Simulation summary

* W(110), with half a layer of O in threefold hollows (2×1), Cl atom (bonded to 3 W of the surface) of the adsorbed product of the step MoO2Cl2 → MoO2Cl* + Cl*, coverage 0.88 per nm²: r2SCAN on r2SCAN+rVV10 geometries (remark: the product may have lower forms) Bader charge on Cl in the ground state -0.54 e, final-state Bader charge of Cl, including the core-hole charge -0.03 e, ΔN$_{Bader}$ of the adsorbate (core-hole state minus ground state, overestimates charge transfer) 0.55
* CH$_{3}$NH$_{2}$/D0_23-ZrAl$_{3}$(110) (Al-terminated): detailed balance with unit sticking on optB88-vdW//rev-vdW-DF2 (remark: the same calculation in rev-vdW-DF2 missed its lab check on binding energies) log10(k$_{des}$/s⁻¹) at 200 °C 5.2, log10(k$_{des}$/s⁻¹) at 300 °C 7.1, log10(k$_{des}$/s⁻¹) at 400 °C 8.4
* bare (110) surface of rutile SnO$_{2}$, etch step *SnF2 + HF(g) → *SnF2-F + H (on 1 O) (HF splitting its H-F bond; once the site has reacted with 2 HF), A$_{cell}$ = 1.29 nm²: HSE06-D3(BJ)//r2SCAN+rVV10 (remark: not checked against measurements; sensitive to the slab's thickness) relative energy of the product (separated reactants = 0) 0.73 eV
* antiferrodistortive strontium titanate, Re replacing Ti (Re$_{Ti}$), total magnetic moment 2 μB for q = +1 and 3 μB for q = 0: HISS + one-dimensional multiphonon theory with HSE06 coupling (remark: depends on the cell's size; may include a distortion of the host itself; from an extrapolated curve; such values missed their lab check badly, and real capture can be far faster) direct non-radiative multiphonon capture cross-section for holes at 300 K, defect initially in charge state 0 1e-21 cm²
* transition state of the gas-phase protolysis Ni(CH2CHCH2)Cp + PH3 → Ni(PH2)Cp + CH3CHCH2, along the triplet reaction path: ωB97X-D3(BJ) forming H–C bond length 1.46 Å, MBO(H···C) for the bond being formed 0.44
* NiAl in Pm-3m, F off-centre on a vacant Ni site, CsCl type structure, 108-site supercell: DFT (r2SCAN) intermediate principal component of the force-dipole tensor 2.8 eV, largest eigenvalue of the elastic dipole tensor 6.4 eV
* BPSG with an atomic ratio B:P:Si = 3:2:14 (modeled as Si$_{28}$B$_{6}$P$_{4}$O$_{75}$), reaction P-O + H2S → P-SH + H-O of one molecule with one P-O bond, one bond, 1.57 Å, low-TS and low-product site, attacked P: 4 O, leaving O: 1 P, 1 Si, at 151° to the bond: r2SCAN on r2SCAN+rVV10 geometries (remark: the same calculation in r2SCAN+rVV10 missed its lab check on reaction energies; the glass is a bond-switching model) reaction energy relative to the gas-phase molecule and the pristine glass (negative = exothermic) 0.24 eV
* amorphous In-Ga-Zn oxide (In:Ga:Zn = 3:2:1), O atom (neighbours Ga at 1.83 Å (which has 4 O), Zn at 1.86 Å (4 O), In at 2.17 Å (6 O); 2.95 Å from the defect) at an O vacancy (charge 0; the missing O was bonded to 2 In and 1 Zn; nearest metals In at 1.6 Å, In at 2.3 Å, Ga at 2.8 Å, Zn at 2.9 Å and Ga at 3.4 Å): LAK with a full core hole on r2SCAN geometries (remark: such values missed their lab check; a learned potential made the glass) oxygen K-edge absorption threshold shift ΔE relative to the same atom in the absence of the defect 0.06 eV, O K-edge XANES centroid shift (same atom, with defect minus without) 0.18 eV
* H-terminated Si(111) (one H per surface Si atom), etch step (*Si)3Si(OCH3) + HCl(g) → (*Si)2SiCl(OCH3) + *SiH (HCl breaking the Si-Si back bond), A$_{cell}$ = 1.15 nm²: transition-state theory on HSE06-D3(BJ)//r2SCAN+rVV10 (remark: r2SCAN+rVV10 missed its lab check on barriers) log₁₀ of the barrier-crossing rate (s⁻¹ per free site) from the gas phase at 25 °C and 1 Torr -23.3, log₁₀ of the barrier-crossing rate (s⁻¹ per free site) from the gas phase at 250 °C and 1 Torr -12.1, log₁₀ of the barrier-crossing rate (s⁻¹ per free site) from the gas phase at 600 °C and 1 Torr -6.0, log10 of the rate constant in s⁻¹ for reaction from the adsorbed state at 25 °C -19.2, log10 of the rate constant in s⁻¹ for reaction from the adsorbed state at 250 °C -5.6, log10 of the rate constant in s⁻¹ for reaction from the adsorbed state at 600 °C 1.6
* wurtzite AlN in P63mc, Ag on Al's site, charge +1, 3 unpaired electrons, no free-carrier scattering, 1e20 defects/cm³, averaged over directions: PBEsol (partly with r2SCAN force constants) + T-matrix and Boltzmann transport (remark: the same calculation in r2SCAN missed its lab check on dopants that give free carriers; the defect's scattering is probably a little low; leaves out scattering by the defect's spin or reorientation; from a small supercell, whose images affect the defect strongly) 200 K lattice thermal conductivity 148 W/m-K, 400 K lattice thermal conductivity 92.2 W/m-K, 600 K lattice thermal conductivity 67.9 W/m-K
* zinc-blende CdTe in F-43m, Os on Cd's site, net spin 1 μB at charge +1 and 2 μB at charge 0: HISS (remark: the spin is unsure; such values missed their lab check) E$_{em}$^vert (e⁻ capture, initial q = +1) 0.66 eV, vertical optical transition energy for electron ionization at q = 0 1.25 eV, photon energy of vertical emission on hole capture at charge 0, if radiative 0.60 eV, Franck-Condon photoionization energy for hole release from charge +1 1.19 eV
* non-crystalline InGaZnO$_{4}$ carrying 6.9 OH per nm² of surface, O atom (in a molecule with no bond to the surface; bonded to C; one of 6 alike) of intact adsorbed Mo(CO)6, surface coverage 0.86 nm⁻²: PBEsol ΔSCF on r2SCAN+rVV10 geometries (remark: not checked against measurements; one small patch, and a learned potential made the glass; the surface is metastable, as it has a lower form) core-level O 1s binding-energy shift relative to O bonded to C in gaseous hexacarbonylmolybdenum -1.16 eV
* amorphous Ga-Zn-O with Ga:Zn = 1:5, O atom (bonded to 1 Ga and 3 Zn; 3.59 Å from the defect) at interstitial H (charge -1; as a hydroxyl; nearest metals Zn at 2.4 Å, Ga at 2.4 Å, Zn at 2.5 Å, Zn at 2.7 Å and Zn at 2.7 Å): LAK on r2SCAN geometries (remark: such values missed their lab check; a learned potential made the glass; metals trap two of the electrons, and in HSE06 such forms are almost never as stable as charge +1; includes a lasting rearrangement of the glass) C_Q (e²qQ/h) of ¹⁷O -3.72 MHz
* trigonal Ni$_{2}$Al$_{3}$ in No. 164, freestanding [2-1-10]-oriented nanowire, 0.46 nm in diameter,, longitudinal transport at 300 K, one 5-atom Al$_{3}$Ni$_{2}$ unit per period: PBEsol on rescaled r2SCAN geometries (remark: not checked against measurements) ballistic conductance G$_{b}$ 3.00 G₀, ballistic conductance per unit area 1.38 ×10¹⁵ S/m², ballistic conductance per unit area relative to bulk 2.31, CRTA conductivity divided by the bulk value at identical τ 2.64
* amorphous Ga-Zn oxide (Ga:Zn = 2:1), Ga atom (with a share of the trapped electrons; neighbours O at 1.90, 1.95 and 1.95 Å; nearest metal Ga at 2.50 Å; 1.09 Å from the defect) at an O vacancy with one H 3.0 Å away (charge -1; as H on metal; the missing O was bonded to 2 Ga and 2 Zn; the metals nearest to the vacant site are Ga at 1.1 Å, Ga at 1.7 Å, Zn at 2.5 Å, Ga at 3.2 Å and Zn at 3.4 Å): DFT (r2SCAN) (remark: not checked against measurements; a learned potential made the glass; metals trap two of the electrons; includes a lasting rearrangement of the glass; without the cell's charged background, about 0.2 eV higher per unit of positive charge; with the core hole its sign may differ) Ga 1s BE shift (initial state only) vs. mean Ga BE of the defect-free film 0.11 eV, ΔE$_{B}$(Ga 1s, initial state) with respect to the same site in the defect-free cell 0.42 eV
* initially bare TiN(100) with 5.6 O_N substitutions per nm², recoil ejection of TiO2 from the surface, outward-normal kick to the whole TiO$_{2}$ group incl. shared ligands, 3 Ti-N and 8 O-Ti bonds to the surface, Ti 0.27 Å below the highest atom, 0.71 nm² cell, 0 K: DFT (r2SCAN) ⟨d(Ti-N)⟩ to the surface before the kick 2.04 Å, ⟨d(O-Ti)⟩ to the surface before the kick 2.21 Å, mean Ti-O bond length within the group before the kick 2.20 Å, total Bader charge of the group before recoil -1.18 e, pre-kick Bader charge of the kicked Ti 1.68 e, avg. Bader charge (bonded N neighbors, pre-kick) -1.77 e
* CuAu-type InGaAs$_{2}$, Re replacing Ga (Re$_{Ga}$), total magnetic moment 1 μB for q = +1 and 0 μB for q = 0: r2SCAN + one-dimensional multiphonon theory with HSE06 coupling (remark: one charge would lose its carrier to a band; other routes probably dominate; such values missed their lab check badly, and real capture can be far faster) direct NMP electron capture cross section, 300 K, charge state +1 2.9e-21 cm², direct non-radiative multiphonon capture cross-section for holes at 300 K, defect initially in charge state 0 2.4e-20 cm²
* an O vacancy holding one H in amorphous In-Sb oxide (In:Sb = 5:1), mean over sites: DD-PBE0 + transition-state theory with r2SCAN prefactors (remark: a learned potential made the glass; not checked against measurements; in r2SCAN it would probably ionise first at some sites) log10(k/s⁻¹) of the lowest-barrier metal-to-metal H hop at 100 °C, q = +1 -9.7, log10(k/s⁻¹) of the lowest-barrier metal-to-metal H hop at 250 °C, q = +1 -3.0, log10(k/s⁻¹) of the lowest-barrier metal-to-metal H hop at 400 °C, q = +1 0.7
* orthorhombic dinickel silicide in No. 62, P bound to the Ni vacancy, lowest-energy Ni site, P coordinated by 8 Ni, one Si atom moved from its own sublattice to the Ni sublattice: r2SCAN+rVV10 on rescaled r2SCAN geometries (remark: not checked against measurements; the lowest interstitial has a host atom off its site, which may take a high barrier to reach; in the undisturbed crystal it would dissolve less, bind to vacancies more strongly and perhaps move faster; includes the vacancy's move to another kind of site) ZPE-uncorrected E$_{bind}$(P_i–vacancy) with attraction taken as positive 2.54 eV, P–vacancy binding energy (relative to interstitial P, positive for attraction, with r2SCAN ZPE correction) 2.55 eV
* amorphous mixed oxide of indium, gallium and zinc in the atomic proportions 1:2:1, Zn atom (neighbours O at 1.93, 2.05 and 2.31 Å; H at 1.60 Å; nearest metal Ga at 2.83 Å; 1.6 Å from the defect) at interstitial H (charge -1; as H on metal; nearest metals Zn at 1.6 Å, Zn at 1.8 Å, Zn at 2.9 Å, In at 3.3 Å and Ga at 3.5 Å): HSE06 ΔSCF on r2SCAN geometries (remark: not checked against measurements; a learned potential made the glass; usually not the lowest form at this charge; includes a lasting rearrangement of the glass; without the cell's charged background, about 0.2 eV higher per unit of positive charge) zinc 2p core-level binding energy minus its mean value in the film without defects 0.44 eV
* polar orthorhombic (Pca21) Hf0.5Zr0.5O2 with uncompensated vacancies on 1.56% of the O sites, (111) film at 0% biaxial strain, one quasi-random Hf16Zr16O63 cell, uniform polarization reversal with the polar and spacer layers swapping roles: r2SCAN+rVV10 (remark: this method missed its lab check; real films switch at far lower fields) intrinsic E$_{c}$ from the steepest slope of the path (forward) 14.8 MV/cm, ideal coercive field from the steepest point of the switching energy profile, backward 12.2 MV/cm
* gallium nitride, Hg replacing Ga (Hg$_{Ga}$), charge 0, spin 1/2, about Cs symmetry, nucleus: Ga with 4 N at 1.92 to 1.95 Å, 4.79 Å from the atom with the most spin, mean of 2 alike: PBEsol on HSE06 geometries ⁶⁹Ga quadrupole coupling constant -8.25 MHz, atomic spin population (Voronoi partitioning) 0.001 electrons
* vapour-phase ligand metathesis SiH(N(CH$_{3}$)$_{2}$)3 + Zn(C$_{2}$H$_{5}$)$_{2}$ → Si(CH$_{2}$CH$_{3}$)(N(CH$_{3}$)$_{2}$)3 + ZnH(C$_{2}$H$_{5}$): ωB97X-D3(BJ) distance between the Si and H atoms of the reacting bond in the first reactant 1.49 Å, MBO(Si–H) for the reacting bond in the first reactant 0.97, Hirshfeld charge of Si in the first reactant 0.41 e, bond distance d(Zn–C) (reactant 2, reacting bond) 1.96 Å, Mayer bond order of the reacting Zn-C bond in the second reactant 0.97, Zn Hirshfeld charge (reactant 2) 0.48 e
* cubic InAl$_{3}$As$_{4}$ in No. 215, Hf replacing In (Hf$_{In}$), atomically ordered alloy: DFT (r2SCAN) QTAIM charge of the Hf atom with the defect in the +1 charge state 1.86 e
* β-Ga2O3 in C2/m, Ag on Ga's site, charge 0, spin 1, on the Ga site with 6 O at a mean 2.00 Å, about Cs symmetry, nucleus: Ga with 6 O at 1.93 to 2.06 Å, 3.08 Å from the atom with the most spin, mean of 2 alike: hybrid DFT (HSE06) (remark: the isotropic part lacks core polarization) isotropic hf interaction constant a of ⁶⁹Ga -20.1 MHz, anisotropic part (A∥ − a$_{iso}$)/2 of the ⁶⁹Ga hyperfine interaction 0.30 MHz
* α-cristobalite SiO2(101) with 4.9 single silanols per nm², band of the Si-O stretch of O bonded to Hf and Si (mixed with the Hf-O stretch of O bonded to Hf and Si; one mode per cell) at the reacting site before the step O-HfI3* + H2S → O-HfI2(SH)* + HI (earlier: HfI4 binds at O-H and loses I as HI), 1.6 nm² cell: DFT-PBEsol (remark: not checked against measurements) I$_{IR}$ per cell (E ⊥ surface) 400 km/mol
* a-As$_{2}$Se$_{3}$, reaction As-Se + H2 → As-H + H-Se of one molecule with one As-Se bond, single reaction site picked for a low TS: breaking bond 2.44 Å, first shell of attacked As 3 Se, first shell of leaving Se 2 As, angle at leaving atom 84°: PBE0-D3(BJ) on r2SCAN+rVV10 geometries (remark: barely checked against measurements; a learned potential made the glass; other bonds change too; probably about 0.2 eV too low, to judge by coupled cluster on molecules) reaction barrier measured from the free molecule and the empty glass 1.16 eV, barrier height from the molecule's lowest-energy configuration adjacent to the bond 1.00 eV
* amorphous In-Zn oxide (In:Zn = 2:1), In atom (bonded to 5 O; 3.43 Å from the defect) at an O vacancy holding one H (charge -1; as H on metal; the missing O was bonded to 2 In and 1 Zn; nearest metals In at 1.4 Å, In at 2.0 Å, Zn at 3.1 Å, Zn at 3.2 Å and In at 3.7 Å): LAK on r2SCAN geometries (remark: such values missed their lab check, which had only other elements; a learned potential made the glass; metals trap two of the electrons, and in HSE06 such forms are almost never as stable as charge +1; includes a lasting rearrangement of the glass; the sign means little, as η is near 1) ¹¹⁵In quadrupolar coupling constant C_Q -208 MHz
* amorphous In-Ga oxide (In:Ga = 1:5), O atom (bonded to 3 Ga at 1.83 to 1.88 Å), defect-free, quenched sample 3: DFT (r2SCAN) (remark: such values missed their lab check; a learned potential made the glass) C_Q (e²qQ/h) of ¹⁷O 5.86 MHz, quadrupole asymmetry parameter η 0.12
* amorphous In-Ga-Zn oxide (In:Ga:Zn = 1:4:1), Ga atom (bonded to 4 O; 2.83 Å from the defect) at an O vacancy (charge +2; the missing O was bonded to 1 In, 1 Ga and 1 Zn; nearest metals Ga at 2.4 Å, Zn at 2.6 Å, In at 2.6 Å, Ga at 2.8 Å and Ga at 2.9 Å): DFT (r2SCAN) (remark: such values missed their lab check; a learned potential made the glass) ⁷¹Ga quadrupole coupling constant (C_Q) -11.1 MHz, quadrupole asymmetry parameter η 0.60
* (Mg, Ta)-codoped GaN in the rocksalt structure (8.33% and 4.17% of cation sites, respectively), zero pressure, one Ga$_{42}$Mg$_{4}$Ta$_{2}$N$_{48}$ SQS: r2SCAN+rVV10 effective coordination number (ECN) of N 5.9, mean bond distance of N to its bonded neighbours 2.111 Å
* amorphous mixed oxide of indium, gallium and zinc in the atomic proportions 1:3:6, O atom (of those within 4 Å) whose 1s level changes most at an O vacancy holding two H (charge 0): LAK ΔSCF on r2SCAN geometries (remark: not checked against measurements; a learned potential made the glass; some sites include a lasting rearrangement of the glass) mean shift in O 1s core-electron binding energy (ΔCEBE) across 8 sites, measured from the oxygen average in the defect-free film 0.13 eV, lowest O 1s core-level shift among 8 sites, relative to the mean O 1s binding energy of the defect-free film -0.62 eV, O 1s core-level shift (CLS) from the mean O 1s BE of the defect-free film, maximum across 8 sites 0.65 eV, 1σ of the O 1s CLS (N = 8 sites) 0.44 eV